- water-induced splitting of the Si–N linkage of Si(NH2)3-NH2 (a molecular model of silicon nitride) in aqueous media, 4 further explicit waters, in pure water, an alternative to the lowest path found, associative path: r2SCAN-D4/SMD//B3LYP-D4 (remark: this method missed its lab check; ωB97M-V's Si-N barriers are far below those from measured etch rates) overall free-energy barrier ΔG‡ (25 °C, largest climb from the reactants or any earlier minimum) 63.2 kJ mol⁻¹
- HF-induced Ge–N bond rupture in the oxidized germanium nitride surface model GeF3-NH2 under aqueous conditions, 3 further explicit waters, etchant at 1 mol/L, associative path: PBE0-D3(BJ)/SMD//B3LYP-D4 (remark: this method missed its lab check) overall free-energy barrier ΔG‡ (25 °C, largest climb from the reactants or any earlier minimum) 90.4 kJ mol⁻¹, log10(k_Eyring/s⁻¹) per bond at 25 °C with 1 mol/L etchant -3.0
- the aqueous cleavage of the Ga-N bond of Ga(NH2)2(NH3)-NHGa(NH2)2(NH3) (a cluster model of GaN) by F⁻, 3 further explicit waters, etchant at 1 mol/L, a path on which the metal first binds the new group: LC-ωPBE-D3(BJ)/SMD//B3LYP-D4 (remark: this method missed its lab check; the metal has fewer neighbors than in many solids, so may react far more easily than its film; the metal may hold too few waters; ωB97M-V's barriers on metals are below measured ones; forms with a further bridge, which can be much lower, were left out) overall free-energy barrier ΔG‡ (25 °C, largest climb from the reactants or any earlier minimum) 61.1 kJ mol⁻¹, log10(k_Eyring/s⁻¹) per bond at 25 °C with 1 mol/L etchant 2.1
- reaction of F⁻(aq) with the low-k SiOCH model cluster Si(OH)3-CH3 that breaks the Si–C bond, no further explicit waters, etchant at 1 mol/L, associative path: DLPNO-CCSD(T)/CBS//B3LYP-D4 plus ωB97M-V/SMD solvation (remark: this method missed its lab check; B3LYP-D4 and ωB97M-V disagree, so the saddle may be misplaced; with so few waters the barrier may be far off) overall free-energy barrier ΔG‡ (25 °C, largest climb from the reactants or any earlier minimum) 109.9 kJ mol⁻¹, log10(k_Eyring/s⁻¹) per bond at 25 °C with 1 mol/L etchant -6.5
- the aqueous cleavage of the Si-N bond of SiH(OH)2-NHSiH3 (a cluster model of silicon nitride) by H2PO4⁻, 3 further explicit waters, etchant at 1 mol/L, associative path: r2SCAN-D4/SMD//B3LYP-D4 (remark: this method missed its lab check; ωB97M-V's Si-N barriers are far below those from measured etch rates) overall free-energy barrier ΔG‡ (25 °C, largest climb from the reactants or any earlier minimum) 56.4 kJ mol⁻¹, log10(k_Eyring/s⁻¹) per bond at 25 °C with 1 mol/L etchant 2.9
- Ge–H bond of GeH2(SiH3)–H, a SiGe cluster model, cleaved by water with H3PO4 assisting, in water, 3 further explicit waters, etchant at 1 mol/L, direct path with no adduct: ωB97M-V/C-PCM//B3LYP-D4 (remark: this method missed its lab check; ωB97M-V's barriers for Ge and SiGe are far above those from measured etch rates) overall free-energy barrier ΔG‡ (25 °C, largest climb from the reactants or any earlier minimum) 168.4 kJ mol⁻¹, log10(k_Eyring/s⁻¹) per bond at 25 °C with 1 mol/L etchant -16.7
- aqueous cleavage of the Si-O bond of Si(NH2)3-OSiH3 (a cluster model of silicon oxynitride) by HO2⁻ (keeping its O-O bond), 3 further explicit waters, etchant at 1 mol/L, an alternative to the lowest path found, associative path: r2SCAN-D4/SMD//B3LYP-D4 (remark: this method missed its lab check) overall free-energy barrier ΔG‡ (25 °C, largest climb from the reactants or any earlier minimum) 48.6 kJ mol⁻¹
- neutral Ge–Si bond hydrolysis in GeH2(SiH3)–SiH3 (SiGe cluster model) in water, 4 further explicit waters, in pure water, an alternative to the lowest path found, direct path with no adduct: LC-ωPBE-D3(BJ)/SMD//B3LYP-D4 (remark: this method missed its lab check; rough, as a constrained structure stands in for a saddle; ωB97M-V's barriers for Ge and SiGe are far above those from measured etch rates) overall free-energy barrier ΔG‡ (25 °C, largest climb from the reactants or any earlier minimum) 211.3 kJ mol⁻¹